Simulation summary

Formula & Space group & Case & Method & Result \\
\hline
CdSe & Fm-3m & -1.2% biaxial strain in the (110) plane & AM05 & density of electronic states g(E) within roughly 0.2 eV on either side of the Fermi level 0.300 states/eV per atom; avg. Fermi velocity v$_F$ 4.144 10⁵ m/s; E(ε) − E(0) 2.523 meV per atom; avg. in-plane stress (+ = tension) -1.377 GPa \\
IrLa$_6$O$_{12}$ & R$\bar{3}$ & - & AM05 & largest on-site spin moment 1.523 Bohr magnetons \\